First-principles data

crystal & space group & theory & calculated min. direct gap [eV] \\
\hline
TlCdF$_3$ & P4mm & HSE06 & 5.39 \\
Na$_2$MnN$_2$ & I-4 & HSE06 & 0.73 \\